Q: What does GGA-PBE give for Cs2CdSe2O6 (space group R-3m) (+1.5% biaxial strain in the (10-10) plane)?
A: The mean electron mass is 0.63 m_e.

Experimentally, ZnTe (F-43m) has an electron mass of 0.12 m_e (weighted average over directions).
Q: What does mBJ give for rhombohedral zinc telluride (space group R3m)?
A: The mean electron mass is 0.16 m_e.

Task: estimate the GLLB-SC result for a sheet of BiSbGa2Te6 (+1.5% biaxial strain in its plane).
Answer: mean electron mass 0.23 m_e

Q: What does GGA-PBEsol give for WTeO6 (space group P4/mbm)?
A: The mean electron mass is 0.44 m_e.

Q: What does LAK give for monoclinic ordered GeS0.125Se0.875 (space group Pm) (+3% equibiaxial strain in (001))?
A: The mean electron mass is 0.28 m_e.

Task: estimate the r²SCAN+D3(BJ) result for rhombohedral Al2 La1 O6 Y1 (space group R32) (under uniaxial strain of +3.6% in the [11-20] direction) (remark: doubtful: the cells may differ in a second way, such as a distortion that only some of them made, so their differences needn't come from the stated change).
Answer: mean electron mass 1.12 m_e

Task: estimate the GGA-PBEsol result for SnSiSe4 (space group C2) (-4.5% biaxial strain in the (010) plane, other dimensions held).
Answer: mean electron mass 0.30 m_e

When unstrained BaTiO3 (P4mm) is measured, the electron mass is 6.5 m_e.
Task: estimate the GLLB-SC result for cubic barium titanate (-3% equibiaxial strain in (110)).
Answer: mean electron mass 0.70 m_e

Q: What does GGA-PBEsol give for In2NBr (space group R3m)?
A: The mean electron mass is 0.08 m_e.

Task: estimate the GGA-PBEsol result for monoclinic ordered Ta0.5Nb0.5SbO5 (space group Pm) ((100) in-plane biaxial strain of +1.5%, no out-of-plane cell relaxation).
Answer: mean electron mass 0.50 m_e

Task: estimate the GGA-PBEsol result for TlF (space group Pm-3m).
Answer: mean electron mass 0.20 m_e

Task: estimate the rev-vdW-DF2 result for trigonal Ge2 Sb1 Sc1 Te5 (space group P3m1) (remark: doubtful).
Answer: mean electron mass 0.26 m_e

Task: estimate the r²SCAN result for trigonal Bi1 Ge1 Sb3 Te7 (space group P3m1).
Answer: mean electron mass 0.14 m_e

Q: What does r²SCAN give for orthorhombic Cs1 Hg1 Se3 Y1 (space group Cmcm) ((001) in-plane biaxial strain of +2%, no out-of-plane cell relaxation)?
A: The mean electron mass is 0.27 m_e.

Q: What does PBE+D3(BJ) give for rhombohedral Bi1 Na2 O6 Sb1 (space group R3) ((0001) in-plane biaxial strain of +1%, no out-of-plane cell relaxation)?
A: The mean electron mass is 0.42 m_e.

Task: estimate the r²SCAN result for monoclinic ordered ZnS0.5Se0.5 (space group Cm) ((100) in-plane biaxial strain of +1%, no out-of-plane cell relaxation).
Answer: mean electron mass 0.16 m_e

Q: What does GGA-PBEsol give for rhombohedral Al1 Ga1 In1 O6 Sc1 (space group R3) (under uniaxial strain of -0.5% in the [0001] direction)?
A: The mean electron mass is 0.35 m_e.

Q: What does GGA-PBEsol give for KYTi2O6 (space group P4/mmm) (remark: doubtful)?
A: The mean electron mass is 0.55 m_e.

Q: What does GGA-PBEsol give for GeSn5N8 (space group I-4) (remark: doubtful: the gap is so narrow that the bands may be inverted)?
A: The mean electron mass is 0.14 m_e.

Q: What does DFT-LDA give for tetragonal Cs1 Mg1 Na1 Se2 (space group P-4m2)?
A: The mean electron mass is 0.22 m_e.

Task: estimate the r²SCAN result for rhombohedral BiAlO3 (space group R3c).
Answer: mean electron mass 0.41 m_e

Q: What does PBE+D3 give for rhombohedral Al1 Ga1 O3 (space group R3c) (-2% equibiaxial strain in (0001))?
A: The mean electron mass is 0.34 m_e.

Q: What does GGA-PBE give for orthorhombic Bi1 O7 Sb1 Y2 (space group Imma) (remark: doubtful)?
A: The mean electron mass is 0.69 m_e.

Q: What does rev-vdW-DF2 give for tetragonal lithium hydroxide (space group P4/nmm) (-2% equibiaxial strain in (001)) (remark: doubtful: the differences between the cells may be largely numerical noise or rounding)?
A: The mean electron mass is 0.68 m_e.

Q: What does GLLB-SC give for trigonal ordered Ti0.5Zr0.5S2 (space group P3m1) (under uniaxial strain of +0.75% in the [11-20] direction) (remark: doubtful)?
A: The mean electron mass is 0.98 m_e.

Q: What does GGA-PBE give for orthorhombic Hf1 O9 Pb3 Ti2 (space group Pmm2) (remark: doubtful)?
A: The mean electron mass is 1.26 m_e.

Experiment gives unstrained TiO2 (anatase, I41/amd) an electron mass of 1 m_e (smallest effective mass, slightly oxygen-deficient).
Task: estimate the GGA-PBEsol result for titanium dioxide(B) (under uniaxial strain of -2% in the [010] direction).
Answer: mean electron mass 1.93 m_e

Q: What does GGA-PBE give for rhombohedral yttrium oxyfluoride (-1.2% equibiaxial strain in (0001))?
A: The mean electron mass is 1.33 m_e.

Task: estimate the r²SCAN result for orthorhombic Al1 In1 O4 Zn1 (space group Imma).
Answer: mean electron mass 0.28 m_e

Task: estimate the GGA-PBE result for tetragonal ordered Ga0.25Al0.75P0.5Sb0.5 (space group P-4m2) (+3% equibiaxial strain in (001)).
Answer: mean electron mass 0.14 m_e

Task: estimate the DFT-LDA result for nitratine (sodium nitrate) (+0.75% equibiaxial strain in (11-20)).
Answer: mean electron mass 2.42 m_e

Task: estimate the PBE+U result for SrCaZr2O6 (space group Cmmm).
Answer: mean electron mass 0.55 m_e